Within r2SCAN, Zn substituting for Cd in H2CdO2 (Cm) (1 in 6) is found to have a substitution energy of -0.39 eV. Within mTASK, an isolated sheet of ClOSc is found to have an electron affinity of 3.05 eV. Mg2CdZnSe4 (P3m1) was studied in PBEsol, where its elastic constant C13 equals 36.13 GPa, its elastic constant C33 equals 86.48 GPa, its elastic constant C44 equals 14.05 GPa, its Poisson's ratio (Hill average) equals 0.355, its longitudinal speed of sound in a polycrystal equals 4.101 km/s and its transverse speed of sound in a polycrystal equals 1.945 km/s. Nb substituting for Zr in Hf3ZrRh2 (P4mm) (1 in 4) was studied in r²SCAN+SOC, where its substitution energy equals 0.36 eV. BaCa2PbTe4 (P4/mmm) was studied in LDA (remark: doubtful: it includes the strain energy of another functional's geometry), where its energy of mixing from BaCaTe2 and PbCaTe2 in the P4/mmm structure equals 20.85 meV/atom. Al_Co in Co2IrSc4 (R-3m) (substitution level 1/8) was studied in PET-OMat-S (machine-learned potential), where its substitution energy equals -0.10 eV. Within HSE12, Se substituting for O (2-fold site) in IrCu2O5 (C2/c) (1 in 30) is found to have a density of states within about 0.4 eV of the Fermi level of 0.284 states/eV per atom. Within r2SCAN, RbKC2 (Pnma) is found to have a volume of 25.3 Å³ per atom. Within r2SCAN, Co4HfIn4Ni4Zr3 (P-43m) is found to have a net moment of 0.49 μB per atom. Within HSE06, Tl3PO4 (P63) is found to have a calculated widest gap near the Fermi level of 3.454 eV and a calculated gap between filled and empty levels of 3.454 eV. NaLiC2N2 (Pmc21) was studied in PBEsol (remark: doubtful), where its mean electron mass equals 3.35 electron masses. Within PBEsol+SOC, RhTa (P4/nmm) (remark: doubtful) is found to have a mean Fermi velocity of 3.752 10⁵ m/s. Within r2SCAN, neutral V_N (site 4 of 5) in AsGa2In4N5 (P1) (24 atoms per supercell) is found to have a mean outward shift of the defect site's first shell of neighbours of -0.103 Å and a largest shift of a host atom of 0.215 Å. The (010) surface of CsMgTe2Tl (C2/m) (t_film = 7.0 Å) was studied in PET-MAD-S 1.6+D3(BJ) (machine-learned potential), where its surface energy equals 0.37 J/m². Within HSE06+D3, GeRhTe3 (R-3) is found to have a volume of 26.9 Å³ per atom. The (100) surface of BaCa (P4/nmm) (9.3 Å film) was studied in r2SCAN, where its density of states within about 0.2 eV of the Fermi level equals 1.389 states/eV per atom. Neutral Se_Bi in BiNiSe (P213) (24 atoms per supercell) was studied in r²SCAN+rVV10, where its density of states within about 0.4 eV of the Fermi level equals 0.518 states/eV per atom. The (110) surface of AsCs2F6Rb (Fm-3m) (t_film = 6.6 Å) was studied in optB88-vdW, where its calculated smallest direct gap equals 3.934 eV. Al2Mn3Re (Amm2) was studied in r2SCAN, where its volume equals 12.1 Å³ per atom. Within PBEsol+D3(BJ), an isolated sheet of S4SnTe (Pmn21) (2-layer-thick film) is found to have an ionization potential of 5.94 eV. Neutral V_Ti (site 6 of 6) in NiPtSi8Ti6 (Pm) (32 atoms per supercell) was studied in LDA, where its density of states within about 0.4 eV of the Fermi level equals 0.601 states/eV per atom. Pd_Ge in L12 GeNi3 (substitution level 1/8) was studied in r2SCAN, where its lattice constant a equals 3.544 Å, its mean distance from the doped site to its 12 nearest neighbours equals 2.547 Å and its change in volume per atom equals 0.932 %. Within LDA, Al2Bi3Ga4PSb2 (P1) (remark: doubtful: it includes the strain energy of another functional's geometry) is found to have an energy of mixing from Ga4Al2PSb5 and Ga4Al2PBi5 in the R3 structure of -3.076 meV/atom. Pb_In (site 3 of 6) in AsIn6Sb5 (P1) (substitution level 1/18) was studied in r2SCAN (remark: doubtful), where its substitution energy equals 0.91 eV. Within HSEsol, neutral Mg_Zn (site 1 of 3) in MgS8Zn7 (P3m1) (32 atoms per supercell) is found to have a calculated widest gap near the Fermi level of 3.465 eV and a calculated gap between filled and empty levels of 3.465 eV. Ti substituting for Ta in Ta2Pt9Al (P4/mmm) (1 in 4) was studied in OFR2, where its density of states within about 0.4 eV of the Fermi level equals 0.573 states/eV per atom. The (001) surface of Mo4AlS8 (I-4m2) (9.7 Å film) was studied in HISS (remark: doubtful: this k-mesh is coarse for a metal), where its ionization potential equals 5.89 eV. Within HISS, the (001) surface of CsGaHg2Se4 (I222) (t_film = 13.7 Å) is found to have an electron affinity of 3.56 eV. Neutral Pd_Pt (4-fold site) in Ca2Ge4PdPt3 (P-4m2) (30-atom simulation cell, with respect to the elemental phases) was studied in AM05 (remark: doubtful: it includes the strain energy of another functional's geometry), where its defect formation energy equals 0.14 eV. The (010) surface of SrTaF7 (P21/m) (14.4 Å film) was studied in PET-MAD-S 1.6+D3(BJ) (machine-learned potential), where its surface energy equals 0.43 J/m². Within r²SCAN+rVV10, SeTeTlY (P-6m2) is found to have a volume of 31.2 Å³ per atom. CoNiRu2Si4Sr4 (I-42m) was studied in r²SCAN-L, where its energy of formation equals -0.52 eV per atom.